When S on O's site in monoclinic ZrO2 (space group P21/c) (charge -1, spin 1/2, on the O site with 3 Zr at a mean 2.09 Å, about C1 symmetry, nucleus: Zr with 6 O at 2.15 to 2.29 Å and 1 S at 2.42 Å, with the most spin) is calculated with PBEsol on HSE06 geometries (remark: not checked against measurements), the quadrupole interaction constant eQV_zz/h for zirconium-91 is 19.6 MHz. We ran GGA-PBEsol on an α-In2Se3-type monolayer of AlInSSe2 (Se-Al-S-In-Se from the bottom) (the polar form is the one with its fourfold metal below, in a form that is polar, but stacked as AbBaC, on the polar form's lattice) (remark: not checked against measurements) and found that its ΔE relative to the polar phase is 3.31 meV per 5-atom cell. When the band of the C-C stretch of CH bonded to two C and Ru (the 3rd highest in wavenumber of 4 such; one mode per cell) at the reacting site after the step RuCp2 → C10H9Ru* + H* (RuCp2 dissociates at a C-H bond of a ring) on clean (0001) surface of ruthenium (lateral cell size 1.0 nm²) is calculated with r2SCAN+rVV10 (remark: the product may have lower forms), the avg. bond length (stretching bonds) is 1.429 angstrom and the Cartesian spring constant between the bonded atoms along the internuclear axis is 27.8 eV/Å². We ran r2SCAN+rVV10 on the reaction Si-O + HBr → Si-Br + H-O of one molecule with one Si-O bond in amorphous Hf<sub>2</sub>Si<sub>2</sub>O<sub>5</sub>N<sub>2</sub> network (at one 1.68 Å bond picked as typical, with the attacked Si bonded to 2 O and 2 N, and the leaving O to 1 Si and 2 Hf at angles of 92° and 127° to the bond, in the product) (remark: a learned potential made the glass; other bonds change too; the molecule falls apart with no barrier; the attacked bond doesn't fully break) and found that its Bader effective charge of the Si being attacked is 3.08 e, its q<sub>Bader</sub>(leaving O) is -1.43 e, its partial charge (Bader) on the molecule's Br is -0.65 e and its partial charge (Bader) on the transferred H is 0.64 e. When a ferroelectric o-phase (Pca21) ZrO<sub>2</sub> (111) layer between two grounded Ru (0001) contacts (10 cation planes thick, hcp Ru strained to fit the film, abrupt single-domain model, polarization counted from cubic fluorite, at the interface that the polarization points away from) is calculated with r2SCAN+rVV10 (remark: not checked against measurements), the number of contacts per unit area between film O and electrode Ru atoms is 10.9 per nm², the minimum d(O–Ru) across the interface (film O, electrode Ru) is 1.98 angstrom, the mean interfacial bond length between film O and electrode Ru is 2.18 angstrom, the number of contacts per unit area between film Zr and electrode Ru atoms is 32.8 per nm², the minimum d(Zr–Ru) across the interface (film Zr, electrode Ru) is 2.95 angstrom and the mean interfacial bond length between film Zr and electrode Ru is 3.44 angstrom. We ran LAK on r2SCAN geometries on a Zn atom (neighbours O at 1.90, 1.90, 2.10 and 2.19 Å; nearest metal Zn at 3.05 Å; 4.84 Å from the defect) at an O vacancy holding one H (charge 0; as H on metal; the missing O was bonded to 1 Ga and 3 Zn; nearest metals Zn at 1.8 Å, Zn at 1.9 Å, Ga at 1.9 Å, Ga at 2.9 Å and Zn at 3.0 Å) in amorphous Ga-Zn oxide (Ga:Zn = 1:1) (remark: not checked against measurements; a learned potential made the glass; it may ionize in a larger cell; the isotropic part lacks core polarization; this form is never the stable one in HSE06) and found that its isotropic ⁶⁷Zn hyperfine coupling constant is 31.3 MHz, its ⁶⁷Zn HFC tensor principal value of least magnitude is 30.5 MHz, its ⁶⁷Zn HFC tensor principal value of intermediate magnitude is 30.9 MHz and its ⁶⁷Zn HFC tensor principal value of greatest magnitude is 32.6 MHz. When a surface O atom (bonded to H and Hf, and to Zr of the adsorbate; accepting an H bond from O, donating an H bond to O; 0.2 Å below the adsorbate-free surface's top heavy atom) beside reacted Zr(NMe2)4 (turned into C8H26N4Zr (with H2 from the slab, on O)) on hydroxylated (-111) surface of monoclinic HfO<sub>2</sub> (2.3 terminal OH/nm², 2.3 bridging OH/nm², 2.3 H<sub>2</sub>O/nm²) (adsorbate coverage of 0.76 per nm²) is calculated with HSE06 ΔSCF on r2SCAN+rVV10 geometries (remark: its lab check passed, but had no case like this; other products may be lower), the O 1s core-level binding energy (CLBE, from the surface's pre-adsorption vacuum level, aligned to one measured peak) is 536.35 eV and the XPS chemical shift of O 1s from the substrate component is 1.62 eV. We ran HISS + one-dimensional multiphonon theory with HSE06 coupling on substitutional B neighboring interstitial Mn in Si (total magnetic moment 5 μB for q = +1 and 4 μB for q = 0) (remark: from an extrapolated curve; other routes probably dominate; such values missed their lab check badly, and real capture can be far faster) and found that its direct non-radiative multiphonon capture cross-section for electrons at 300 K, defect initially in charge state +1 is 5.6e-16 cm². We ran DD-PBE0 on HSE06 geometries on a substitutional Fe impurity at the Ga site neighboring a substitutional In impurity at the Ga site in GaN (gallium nitride) (charge +1, spin 2, about Cs symmetry, nucleus: Ga with 4 N at 1.93 to 1.99 Å, 3.24 Å from the atom with the most spin, mean of 2 alike) (remark: the isotropic part lacks core polarization) and found that its Fermi contact term for ⁶⁹Ga is 12.3 MHz and its ⁶⁹Ga anisotropic hyperfine parameter b (A∥ = a + 2b) is 1.01 MHz. When the ligand transfer O* + GeF4 → O-GeF3* + F*, which hands F to a top Mo atom (originally bonded to 6 O) on bare α-MoO3(010) (1.29 nm² cell) is calculated with HSE06-D3(BJ)//r2SCAN+rVV10 (remark: not checked against measurements; the slab may be too thin), the pre-reaction adsorption energy, negative for a bound state is -0.29 eV and the energy of the product relative to the separated reactants is 0.49 eV. When Ni(CH<sub>3</sub>N(CH<sub>3</sub>)CH<sub>2</sub>C(CH<sub>3</sub>)O) adsorbed on Al-terminated NiAl(100) is calculated with rev-vdW-DF2 (remark: this method missed its lab check), the formation energy (reference states: Ni(s), CH<sub>4</sub>(g), H<sub>2</sub>O(g), NH<sub>3</sub>(g), H<sub>2</sub>(g)) is 2.22 eV. We ran LC-ωPBE-D3(BJ)/SMD//B3LYP-D4 on the GeF<sub>3</sub>-NHGe(OH)<sub>3</sub> + H<sub>3</sub>O⁺ acid hydrolysis reaction (aq, Ge–N cleavage, cluster model of oxidized Ge nitride surface) (3 additional explicit H₂O, etchant at 1 mol L⁻¹, associative reaction path) (remark: this method missed its lab check; probably too high, as the hydronium must stay beside the bond) and found that its Gibbs free energy barrier at 25 °C (largest rise from the reactants or any preceding minimum, including off-path minima) is 55.2 kJ/mol and its log10 of the Eyring rate constant per bond (s⁻¹) at 25 °C and 1 M etchant is 3.1. We ran rev-vdW-DF2//r2SCAN+rVV10 on the reaction H2O(g) → O(surface) + H2(g) on 4H-SiC(000-1) slab whose top C atoms each carry one H, after adsorbing 12.2 O per nm² (lateral cell area of 0.98 nm²) (remark: r2SCAN+rVV10 missed its lab check on metals; a rebuilt layer, which a real surface needn't reach; on the hexagonally stacked one of this polytype's two terraces) and found that its cumulative average reaction energy up to this coverage, starting from zero is -0.70 eV. When He trapped at a vacancy of Ti in Ti2AlC (space group P63/mmc) (He next to 3 Ti, one Al atom moved from its own site to a site of Ti) is calculated with r²SCAN, the lowest of the three local vibrational mode energies of He (host atoms fixed) is 31 meV, the second-lowest of the three local vibrational mode energies of He (host atoms fixed) is 34 meV and the energy of the highest of the three local vibrational modes of He in a frozen host lattice is 45 meV. We ran rev-vdW-DF2 on Nb in place of one Ir atom 0.7 Å below the stepped Ir(211) surface (remark: this method missed its lab check on pure metals) and found that its formation energy of substitutional Nb on the Ir site (referenced to the elemental solids) is -2.05 eV and its segregation energy E<sub>seg</sub> with respect to the same type of site at a depth of 4.6 Å (negative if this site is favoured) is -0.20 eV. When the 36 Ga atoms in amorphous InGaZnO_x (In/Ga/Zn molar ratio 1/2/1) (defect-free, melt-quenched sample 5) is calculated with r²SCAN (remark: not checked against measurements; a learned potential made the glass), the initial-state Ga 1s XPS shift (std. dev. over atoms) is 0.29 eV, the initial-state min(E<sub>B</sub>) − ⟨E<sub>B</sub>⟩ for Ga 1s is -0.55 eV and the maximum initial-state Ga 1s CLS (site BE minus the atoms' mean BE) is 0.80 eV. We ran HSE06 ΔSCF on r2SCAN+rVV10 geometries on a surface O atom (bonded to Si, and to Zr of the adsorbate; 0.3 Å below the adsorbate-free surface's top heavy atom) beside the adsorbed product of the step O-Zr(NEtMe)3* + NH3 → O-Zr(NH2)(NEtMe)2* + HNEtMe (earlier: Zr(NEtMe)4 binds at O-H and loses NEtMe as HNEtMe) on hydroxylated α-cristobalite SiO<sub>2</sub>(101) (single silanols, 4.9 OH/nm²) (adsorbate coverage of 0.61 per nm²) (remark: its lab check passed, but had no case like this; the product may have lower forms) and found that its O 1s core-level binding energy (CLBE, from the surface's pre-adsorption vacuum level, aligned to one measured peak) is 536.22 eV and its XPS chemical shift of O 1s from the substrate component is -1.73 eV. When the reaction TiCpCl3* → TiCpCl2* + Cl* on Si-terminated C54-TiSi2(111) precovered with 7.3 CH3 per nm² (simulation cell of 1.36 nm² in the surface plane) is calculated with RPBE//rev-vdW-DF2 (remark: the barrier may be too high, as the path starts above the reactants' lowest state; the surface itself rearranges; counts from the reactant's rearranged layer; the top may be too high, as its layer is in a higher form than the reactant's; may include a further rebuilding of the surface), the transition-state energy relative to the gas-phase reactant is 2.39 eV. When the reaction Rh(C2H4)2(acac)* → Rh(CH3C(O)CHC(CH2)O)(C2H4)2* + H* on Rh(111) precovered with 11.4 Al per nm² (1.57 nm² cell, acac: acetylacetonate) is calculated with harmonic transition-state theory on r2SCAN+rVV10//rev-vdW-DF2 (remark: the same calculation in rev-vdW-DF2 missed its lab check on clean surfaces' barriers; the layer has a lower arrangement that the search missed; the barrier may be far too high, as the path may not begin at the reactant's lowest pose; the surface itself rearranges; the search may have missed a lower arrangement of the layer; the slab's lower magnetic state isn't used; may be too fast, as any rise to the separated fragments isn't counted), the log10 of the fraction of gas-phase collisions with the surface that lead to reaction at 300 °C is 0.0. When a substitutional Al impurity at the Sn site neighboring a substitutional Al impurity at the Sn site in rutile SnO<sub>2</sub> (charge 0, spin 1, about C1 symmetry, nucleus: O with 2 Al at 2.12 to 2.17 Å and 1 Sn at 2.21 Å, with the most spin) is calculated with PBEsol on HSE06 geometries (remark: not a gapped ground state in this method), the isotropic ¹⁷O hyperfine constant A<sub>iso</sub> is -13.4 MHz, the uniaxial hyperfine constant b of the oxygen-17 nucleus (A∥ = a + 2b) is -49.9 MHz, the ¹⁷O quadrupole coupling constant is -8.61 MHz and the spin density integrated over the atom's Voronoi cell is 0.694 electrons. We ran PBEsol on HSE06 geometries on a substitutional N impurity at the O site neighboring a Mg-site vacancy in MgO (magnesium oxide) (charge 0, spin 1/2, about Cs symmetry, nucleus: N with 1 O at 1.42 Å and 3 Mg at 2.10 to 2.21 Å, part of the defect and with the most spin) (remark: this charge is never the stable one) and found that its isotropic ¹⁴N hfcc is 23.8 MHz, its nitrogen-14 anisotropic hyperfine parameter (A∥ − a)/2 is 31.4 MHz, its e²Qq/h (¹⁴N) is -7.60 MHz and its spin density integrated over the atom's Voronoi cell is 0.628 electrons. When monoclinic (P21/c) ZrO2 with Al on 6.25% of the cation sites and compensating vacancies on 1.56% of the O sites, with the dopants filling adjacent cation planes in turn, normal to the polar phase's c axis (stress-free, Zr30Al2O63 cell) is calculated with r2SCAN+rVV10, the theoretical density is 5.659 g/cm³ and the effective polar phonon frequency ω<sub>eff</sub> is 347 1/cm. We ran G0W0@ωB97X-D3(BJ)//ωB97X-D3(BJ) on gaseous MgCl(SMe) (name: chloro(methanethiolato)magnesium) (remark: not checked against measurements) and found that its binding energy of occupied level 2 counted down from the HOMO, degenerate levels counted once is 10.1 eV, its binding energy of occupied level 3 counted down from the HOMO, degenerate levels counted once is 11.6 eV, its binding energy of occupied level 4 counted down from the HOMO, degenerate levels counted once is 12.6 eV, its binding energy of occupied level 5 counted down from the HOMO, degenerate levels counted once is 12.9 eV, its binding energy of occupied level 6 counted down from the HOMO, degenerate levels counted once is 15.1 eV and its binding energy of occupied level 7 counted down from the HOMO, degenerate levels counted once is 19.9 eV. We ran G0W0@ωB97X-D3(BJ)//ωB97X-D3(BJ) on gaseous WCl3(OH) (name: trichloro(hydroxo)tungsten) (remark: not checked against measurements) and found that its binding energy of occupied level 1 counted down from the HOMO, degenerate levels counted once is 8.2 eV, its binding energy of occupied level 2 counted down from the HOMO, degenerate levels counted once is 11.6 eV, its binding energy of occupied level 3 counted down from the HOMO, degenerate levels counted once is 12.0 eV, its binding energy of occupied level 4 counted down from the HOMO, degenerate levels counted once is 12.2 eV, its binding energy of occupied level 5 counted down from the HOMO, degenerate levels counted once is 12.7 eV and its binding energy of occupied level 6 counted down from the HOMO, degenerate levels counted once is 12.8 eV. We ran PBEsol ΔSCF on r2SCAN geometries on substitutional Be neighboring substitutional O in cubic diamond (C) (charge 0, atom: C with 3 C at 1.51 to 1.52 Å and 1 Be at 1.63 Å, 1.6 Å from the defect) (remark: such values missed their lab check; one k-point can split like atoms by about 0.3 eV) and found that its E<sub>B</sub>(C 1s) − E<sub>B</sub>(C 1s, perfect crystal) is -2.46 eV. When the band of the bend of OH bonded to two Al and Ru (the 2nd highest in wavenumber of 3 such; one mode per cell) at the reacting site after the step O-H* + Ru(EtCp)2 → O-Ru(EtCp)* + EtCpH on hydroxylated α-Al2O3(0001), with 15.3 bridging OH per nm² (1.4 nm² cell) is calculated with r2SCAN+rVV10 (remark: such values missed their lab check in r2SCAN+rVV10; the product may have lower forms), the wave number (harmonic) is 1036 1/cm and the harmonic vibrational frequency upon H-to-D isotopic substitution is 770 1/cm. We ran LDA on r2SCAN+rVV10 geometries on ferroelectric t-PbZr<sub>0.5</sub>Ti<sub>0.5</sub>O<sub>3</sub>(001) (space group P4mm) between O-terminated IrO<sub>2</sub>(101) electrodes in short circuit (11 cation planes thick, ending in (Zr,Ti)O2, ordered alloy, rutile IrO2 strained to fit the film, abrupt single-domain model) (remark: the same calculation in r2SCAN+rVV10 missed its lab check; the electrode is strained by up to 5.9%; an electrode reconstructed; includes any change in the interface's bonding) and found that its n-type SBH difference between polarization states (away from minus toward the electrode) is 1.05 eV. We ran harmonic transition-state theory on optB88-vdW//rev-vdW-DF2 on the reaction CH3N(CH3)CH2CH(O)N(CH3)CH3* → CH3N(CH3)CH2CHN(CH3)CH3* + O* on Co(0001) (remark: the same calculation in rev-vdW-DF2 missed its lab check on barriers) and found that its log₁₀ of the forward rate constant k<sub>f</sub> (s⁻¹) at 200 °C is 7.7, its log₁₀ of the forward rate constant k<sub>f</sub> (s⁻¹) at 300 °C is 8.7, its log₁₀ of the forward rate constant k<sub>f</sub> (s⁻¹) at 400 °C is 9.4 and its log10 of the reverse rate constant in s⁻¹ at 300 °C, per site at unit coverages is 6.9. We ran HSE06 on r2SCAN+rVV10 geometries on antipolar orthorhombic (Pbca) Hf0.5Zr0.5O2 with Ba on 3.12% of the cation sites and compensating vacancies on 1.56% of the O sites (clamped to the polar phase's (001) plane at +1% biaxial strain, in its own lowest orientation, one quasi-random Zr16Hf15BaO63 cell) (remark: not checked against measurements) and found that its energy difference from the polar Pca2_1 film, E − E<sub>film</sub>(Pca2_1) is -14.2 meV per formula unit. When gaseous InH3(AsH3) (name: (arsine)trihydridoindium) is calculated with CCSD(T)//ωB97X-D3(BJ) (remark: not checked against measurements), the AEA (anion rearranges) is 0.54 eV and the VDE (rearranged anion) is 2.31 eV. When an extra In atom in amorphous TiO2 (charge +3, mean over cells) is calculated with DD-PBE0 on r2SCAN geometries (remark: not checked against measurements; a learned potential made the glass; a lower path may be missing), the migration energy barrier to a distance of 10 Å, referenced to the lowest site is 2.93 eV. When a substrate-free Hf<sub>0.5</sub>Zr<sub>0.5</sub>O<sub>2</sub> film 2 cation layers thick, cut parallel to the (001) plane of the tetragonal P42/nmc crystal (indexed using lattice parameters 3.6, 3.6 and 5.2 Å, alternating planes of hafnium and zirconium, uptake of 2 H<sub>2</sub>O per 26 Å² cell on each face) is calculated with r2SCAN+rVV10 (remark: this method missed its lab check; it may have no barrier to the lower form; the bare film was held to its symmetry; only metastable), the ΔE<sub>ads</sub> per H<sub>2</sub>O vs. the bare slab (exothermic if negative) is -1.253 eV.